r²SCAN predicts that Cr$_3$MnAl$_2$ [P4mm] has a volume-specific absorption cross-section σ$_{abs}$/V of a small sphere in H₂O (400–700 nm) of 11 μm²/μm³ and a volume-specific absorption cross-section σ$_{abs}$/V of a small sphere in H₂O (700–1350 nm) of 3.8 μm²/μm³. r²SCAN predicts that Co$_2$ZnGa [P4/mmm] has a magnetization M of 0.00 μB/atom. r²SCAN gives La$_2$RuIr$_3$Sb$_4$ [P-4m2] an electron occupation of the 5d subshell per iridium atom of 8.2, an Ir 5d-band center vs. E$_F$ (occupied states) of -3.10 eV, an electron occupation of the 5s subshell per antimony atom of 1.5, a Sb 5s-band center vs. E$_F$ (occupied states) of -10.50 eV, an electron occupation of the 5p subshell per antimony atom of 3.2 and a Sb 5p-band center vs. E$_F$ (occupied states) of -4.32 eV. r²SCAN gives TiWMn2 [P4/mmm] a principal EFG component V$_{zz}$ at the Mn site of 0.73 ×10²¹ V/m², an EFG asymmetry (Mn) of 0.87, a Mn quadrupolar coupling constant C$_Q$ (absolute value) of 5.82 MHz and a highest ν$_{NQR}$(Mn) of 1.57 MHz. r²SCAN gives Ni$_5$Cu [Cmmm] a heat of formation of 0.04 eV per atom. r²SCAN predicts that CoNiZn4 [Cmmm] has an average Bader charge of Co of -0.31 e, an average Bader charge of Ni of -0.41 e and an average Bader charge of Zn of 0.18 e. r²SCAN gives Bi$_2$PtO$_4$ [P4/ncc] an electron occupation of the 2p subshell per oxygen atom of 4.8 and an O 2p-band center vs. E$_F$ (occupied states) of -5.64 eV. r²SCAN predicts that HfZn$_2$Ge$_2$ [Cmcm] has a L* value of 82, a CIE 1976 a* coordinate of -1, a CIELAB b* of 0.00 and a chroma (C*$_{ab}$) of 1. HSE06 predicts that Na$_4$Pd(PO$_4$)$_2$ [C2/m] has a calculated direct gap E$_g$^dir of 4.17 eV and a calculated SOC-corrected band gap of 4.12 eV. r²SCAN gives BaPdIn$_3$ [Cmcm] a cell volume per atom of 27.1 Å3/atom. r²SCAN gives YNiGa2 [Cmcm] a density of states at the Fermi level of 0.35 per eV per atom. r²SCAN+U predicts that NiAlCrO$_4$ [P4$_1$] has an electron occupation of the 2p subshell per oxygen atom of 5.1 and a normalized first moment of the occupied O 2p projected density of states about the VBM of -3.65 eV.